Simulation summary

SiP2O7 [P63/m] by DFT-HSE06 => theoretical direct band gap 8.22 eV
Pd₃Ga [Pnma, #62] by DFT-PBE => modulus of elasticity in shear 36 GPa, modulus of elasticity in tension 101 GPa
MnP2O5F2 [C2] by r2SCAN+U => crystal density 2.81 g/cm3, energy above the lowest-energy combination of other phases 24 meV/atom
V₅Pt₃N [P6₃/mcm, #193] by DFT-r2SCAN => average volume per atom 13.3 Å³ per atom
La₃Mn₂Fe₃O₁₂ [R3, #146] by DFT-r2SCAN => average volume per atom 11.5 Å³ per atom
Ca3NF3 [Pm-3m] by DFT-r2SCAN => crystal density 2.91 g/cm3, energy above the lowest-energy combination of other phases 33 meV/atom, cohesive energy (E_coh) 5.03 eV per atom
K₂MgCd₃Bi₄ [P-4m2, #115] by r2SCAN+rVV10 => total density of states (TDOS) at EF 0.422 per eV per atom
MnFe₆NiN₂ [Fm-3m, #225] by DFT-r2SCAN => formation energy from the elements -0.06 eV per atom
Ag₂HfTe₃ [C2/m, #12] by r2SCAN+rVV10 => net spin moment 0.00 μB/atom
WMo2Se6 [P-62m] by r2SCAN+D4 => formation energy from the elements -0.69 eV per atom
LaBe2H7 [P1] by DFT-HSE06 => theoretical direct band gap 4.27 eV
Ba₂SrF₆ [P-62m, #189] by DFT-r2SCAN => crystal density 5.32 g/cm3, energy above the lowest-energy combination of other phases 27 meV/atom, cohesive energy (E_coh) 5.41 eV per atom